According to HSE06 on r2SCAN geometries, a Zn atom (bonded to 4 O; 2.96 Å from the defect) at interstitial H (charge -1; as a hydroxyl; nearest metals Ga at 2.4 Å, In at 2.7 Å, In at 2.8 Å, Zn at 3.0 Å and In at 3.0 Å) in a-InGaZnO (In:Ga:Zn = 1:1:2) (remark: such values missed their lab check; a learned potential made the glass; it may ionize in a larger cell; metals trap two of the electrons, and in HSE06 such forms are almost never as stable as charge +1; includes a lasting rearrangement of the glass) has a quadrupole coupling C_Q of ⁶⁷Zn of -30.0 MHz. According to LAK on r2SCAN geometries, a Zn atom (bonded to 4 O; 2.39 Å from the defect) at interstitial H (charge +1; as a hydroxyl; nearest metals Ga at 2.3 Å, Zn at 2.4 Å, Zn at 2.7 Å, Zn at 2.7 Å and Ga at 3.2 Å) in amorphous In-Ga-Zn oxide (In:Ga:Zn = 1:3:2) (remark: such values missed their lab check; a learned potential made the glass) has a quadrupole coupling C_Q of ⁶⁷Zn of 21.6 MHz. At the r2SCAN with semicore states level, a Zn atom (bonded to 4 O at 1.93 to 2.14 Å) in amorphous In-Ga-Zn oxide (In:Ga:Zn = 5:1:6) (defect-free, quenched sample 3) (remark: such values missed their lab check; a learned potential made the glass) shows a quadrupole coupling C_Q of ⁶⁷Zn of -17.8 MHz. According to r2SCAN with semicore states, a Zn atom (bonded to 4 O at 1.92 to 2.01 Å) in amorphous In-Ga-Zn oxide (In:Ga:Zn = 5:1:3) (defect-free, quenched sample 1) (remark: such values missed their lab check; a learned potential made the glass; the sign means little, as η is near 1) has a quadrupole coupling C_Q of ⁶⁷Zn of 16.7 MHz. At the DFT (r2SCAN) level, a Zn atom (neighbours O at 1.80, 1.89 and 2.10 Å; nearest metal Ga at 2.63 Å; 2.49 Å from the defect) at an O vacancy (charge +2; the missing O was bonded to 2 Ga and 2 Zn; nearest metals Zn at 1.8 Å, Zn at 2.5 Å, Ga at 2.5 Å, Ga at 2.6 Å and Zn at 3.5 Å) in low-density amorphous structure of InGaZnO4 at 5.24 grams per cubic centimetre (remark: such values missed their lab check; a learned potential made the glass; includes a lasting rearrangement of the glass; the sign means little, as η is near 1) shows a quadrupole coupling C_Q of ⁶⁷Zn of -48.3 MHz and a field-gradient asymmetry η of 0.90. According to DFT (r2SCAN), a Zn atom (bonded to 4 O at 1.90 to 2.04 Å) in amorphous Ga-Zn oxide (Ga:Zn = 1:5) (defect-free, quenched sample 1) (remark: such values missed their lab check; a learned potential made the glass) has a quadrupole coupling C_Q of ⁶⁷Zn of -18.9 MHz and a field-gradient asymmetry η of 0.10. At the DFT (r2SCAN) level, a Zn atom (bonded to 4 O; 3.98 Å from the defect) at interstitial H (charge +1; as a hydroxyl; nearest metals Zn at 2.5 Å, Zn at 2.5 Å, Zn at 2.6 Å, Zn at 2.6 Å and Zn at 2.6 Å) in amorphous In-Zn oxide (In:Zn = 1:3) (remark: such values missed their lab check; a learned potential made the glass; includes a lasting rearrangement of the glass) shows a quadrupole coupling C_Q of ⁶⁷Zn of 23.9 MHz and a field-gradient asymmetry η of 0.58. At the DFT (r2SCAN) level, a Zn atom (bonded to 4 O and 1 H; to 4 O without the defect; 2.23 Å from the defect) at an O vacancy holding one H (charge -1; as H on metal; the missing O was bonded to 1 In and 3 Zn; nearest metals Zn at 1.6 Å, Zn at 1.8 Å, In at 2.0 Å, Zn at 2.1 Å and Zn at 3.5 Å) in a-InGaZnO (In:Ga:Zn = 1:1:4) (remark: such values missed their lab check; a learned potential made the glass; it may ionize in a larger cell; metals trap two of the electrons, and in HSE06 such forms are almost never as stable as charge +1) shows a quadrupole coupling C_Q of ⁶⁷Zn of -19.6 MHz and a field-gradient asymmetry η of 0.68. According to DFT (r2SCAN), a Zn atom (bonded to 4 O; 3.46 Å from the defect) at interstitial H (charge +1; as a hydroxyl; nearest metals Zn at 2.3 Å, Zn at 2.4 Å, In at 2.4 Å, Zn at 2.4 Å and In at 2.8 Å) in a-In-Zn-O (cation ratio In:Zn = 1:2) (remark: such values missed their lab check; a learned potential made the glass) has a quadrupole coupling C_Q of ⁶⁷Zn of 33.3 MHz and a field-gradient asymmetry η of 0.25. At the HSE06 on r2SCAN geometries level, a Zn atom (bonded to 4 O; 3.95 Å from the defect) at an O vacancy holding one H (charge -1; as H on metal; the missing O was bonded to 4 Zn; nearest metals Zn at 1.8 Å, Zn at 1.9 Å, Zn at 2.2 Å, Zn at 2.8 Å and Zn at 3.4 Å) in a-In-Zn-O (cation ratio In:Zn = 1:5) (remark: such values missed their lab check; a learned potential made the glass; it may ionize in a larger cell; metals trap two of the electrons, and in HSE06 such forms are almost never as stable as charge +1) shows a quadrupole coupling C_Q of ⁶⁷Zn of -20.2 MHz. According to LAK on r2SCAN geometries, a Zn atom (bonded to 4 O; 3.63 Å from the defect) at an O vacancy holding one H (charge +1; as H on metal; the missing O was bonded to 1 In, 2 Ga and 1 Zn; nearest metals Ga at 1.8 Å, Ga at 2.1 Å, In at 2.2 Å, Zn at 2.4 Å and Zn at 3.6 Å) in amorphous In-Ga-Zn oxide (In:Ga:Zn = 1:2:1) (remark: such values missed their lab check; a learned potential made the glass) has a quadrupole coupling C_Q of ⁶⁷Zn of -22.8 MHz. At the LAK on r2SCAN geometries level, a Zn atom (bonded to 4 O; 3.17 Å from the defect) at interstitial H (charge -1; as H on metal; nearest metals Ga at 1.7 Å, Zn at 1.8 Å, Zn at 2.7 Å, Ga at 3.0 Å and Ga at 3.1 Å) in a-InGaZnO (In:Ga:Zn = 2:2:1) (remark: such values missed their lab check; a learned potential made the glass; usually not the lowest form at this charge) shows a quadrupole coupling C_Q of ⁶⁷Zn of -19.6 MHz. At the LAK on r2SCAN geometries level, a Zn atom (neighbours O at 2.01, 2.08 and 2.11 Å; H at 1.70 Å; nearest metal Ga at 2.97 Å; 1.7 Å from the defect) at interstitial H (charge -1; as H on metal; nearest metals Zn at 1.7 Å, Zn at 1.7 Å, Zn at 2.9 Å, Ga at 3.0 Å and Zn at 3.3 Å) in a-InGaZnO (In:Ga:Zn = 1:3:6) (remark: such values missed their lab check; a learned potential made the glass; usually not the lowest form at this charge; includes a lasting rearrangement of the glass) shows a quadrupole coupling C_Q of ⁶⁷Zn of -12.4 MHz and a field-gradient asymmetry η of 0.56. According to HSE06 on r2SCAN geometries, a Zn atom (bonded to 4 O; 2.61 Å from the defect) at interstitial H (charge -1; as a hydroxyl; nearest metals In at 2.6 Å, Zn at 2.6 Å, In at 2.6 Å, In at 2.6 Å and Zn at 2.7 Å) in a-InGaZnO (In:Ga:Zn = 2:1:1) (remark: such values missed their lab check; a learned potential made the glass; it may ionize in a larger cell; metals trap two of the electrons, and in HSE06 such forms are almost never as stable as charge +1) has a quadrupole coupling C_Q of ⁶⁷Zn of 33.4 MHz. At the LAK on r2SCAN geometries level, a Zn atom (neighbours O at 1.98, 2.02 and 2.08 Å; H at 1.59 Å; nearest metal Ga at 2.78 Å; 1.59 Å from the defect) at an O vacancy holding two H (charge 0; as two H on metals; the missing O was bonded to 2 In, 1 Ga and 1 Zn; nearest metals Zn at 1.9 Å, In at 2.2 Å, Ga at 2.3 Å, In at 2.6 Å and Zn at 3.1 Å) in a-InGaZnO (In:Ga:Zn = 2:1:2) (remark: such values missed their lab check; a learned potential made the glass; includes a lasting rearrangement of the glass) shows a quadrupole coupling C_Q of ⁶⁷Zn of 31.1 MHz and a field-gradient asymmetry η of 0.50. According to HSE06 on r2SCAN geometries, a Zn atom (bonded to 4 O; 3.58 Å from the defect) at an O vacancy holding one H (charge -1; as H on metal; the missing O was bonded to 2 Ga and 1 Zn; nearest metals Zn at 1.6 Å, Ga at 1.8 Å, Zn at 3.0 Å, Ga at 3.2 Å and Zn at 3.3 Å) in a-Ga-Zn-O (cation ratio Ga:Zn = 1:2) (remark: such values missed their lab check; a learned potential made the glass; metals trap two of the electrons, and in HSE06 such forms are almost never as stable as charge +1) has a quadrupole coupling C_Q of ⁶⁷Zn of 19.2 MHz. According to LAK on r2SCAN geometries, a Zn atom (bonded to 4 O; 2.96 Å from the defect) at an O vacancy holding one H (charge +1; as H on metal; the missing O was bonded to 3 In and 1 Zn; nearest metals In at 2.0 Å, In at 2.2 Å, Zn at 2.3 Å, In at 2.4 Å and Zn at 3.2 Å) in a-InGaZnO (In:Ga:Zn = 4:1:1) (remark: such values missed their lab check; a learned potential made the glass) has a quadrupole coupling C_Q of ⁶⁷Zn of -15.2 MHz. According to HSE06 on r2SCAN geometries, a Zn atom (bonded to 4 O; 2.84 Å from the defect) at interstitial H (charge -1; as a hydroxyl; nearest metals In at 2.3 Å, Zn at 2.5 Å, In at 2.6 Å, Zn at 2.8 Å and In at 2.9 Å) in a-InGaZnO (In:Ga:Zn = 4:2:3) (remark: such values missed their lab check; a learned potential made the glass; metals trap two of the electrons, and in HSE06 such forms are almost never as stable as charge +1; includes a lasting rearrangement of the glass) has a quadrupole coupling C_Q of ⁶⁷Zn of 29.1 MHz. According to HSE06 on r2SCAN geometries, a Zn atom (bonded to 4 O; 3.55 Å from the defect) at interstitial H (charge +1; as a hydroxyl; nearest metals Zn at 2.4 Å, In at 2.5 Å, Zn at 2.6 Å, In at 2.6 Å and In at 2.7 Å) in a-In-Zn-O (cation ratio In:Zn = 1:1) (remark: such values missed their lab check; a learned potential made the glass) has a quadrupole coupling C_Q of ⁶⁷Zn of -15.1 MHz. At the LAK on r2SCAN geometries level, a Zn atom (bonded to 4 O; 3.66 Å from the defect) at an O vacancy (charge +2; the missing O was bonded to 2 Ga and 1 Zn; nearest metals Zn at 2.7 Å, Ga at 2.7 Å, Ga at 3.1 Å, Zn at 3.7 Å and Ga at 3.8 Å) in amorphous Ga-Zn oxide (Ga:Zn = 1:1) (remark: such values missed their lab check; a learned potential made the glass) shows a quadrupole coupling C_Q of ⁶⁷Zn of -12.4 MHz. According to DFT (r2SCAN), a Zn atom (bonded to 4 O; 3.82 Å from the defect) at an O vacancy holding one H (charge +1; as H on metal; the missing O was bonded to 2 In, 1 Ga and 1 Zn; nearest metals In at 2.0 Å, In at 2.2 Å, Ga at 2.3 Å, Zn at 2.9 Å and Ga at 3.3 Å) in a-InGaZnO (In:Ga:Zn = 3:1:2) (remark: such values missed their lab check; a learned potential made the glass) has a quadrupole coupling C_Q of ⁶⁷Zn of -25.2 MHz and a field-gradient asymmetry η of 0.84.